DFT results

1. clean Mo(110), ordered monolayer of the phosphonic acid C11H23O3P (R-PO(OH)2 → RPO3H* + ½ H2, R = undec-10-enyl), 3.58 molecules/nm², 1 per cell: rev-vdW-DF2 (remark: this kind of calculation missed its lab check; such tilts were far too large) chain tilt with respect to the substrate normal 52 degrees
2. bare Cu(100), ordered monolayer of the phosphonic acid C10H6F17O3P (R-PO(OH)2 → RPO3* + H2, R = 1H,1H,2H,2H-perfluorodecyl), 2.63 molecules per nm², 1 per cell: rev-vdW-DF2 (remark: this kind of calculation missed its lab check; such tilts were far too large) chain tilt with respect to the substrate normal 52 degrees
3. bare monoclinic ZrO2(-111), ordered monolayer of the carboxylic acid C11H5F17O2 (R-COOH → RCOO* + H*, R = 1H,1H,2H,2H-perfluorodecyl, H* on a surface anion), 2.25 molecules per nm², 1 per cell: rev-vdW-DF2 (remark: this kind of calculation missed its lab check; such tilts were far too large) chain tilt with respect to the substrate normal 52 degrees
4. pristine m-HfO2(001), ordered monolayer of the carboxylic acid C9H18O2 (R-COOH → RCOO* + H*, R = octyl, H* on a surface anion), 3.79 molecules/nm², 1 per cell: rev-vdW-DF2 (remark: this kind of calculation missed its lab check; such tilts were far too large; includes a rearrangement of the surface) chain tilt with respect to the substrate normal 50 degrees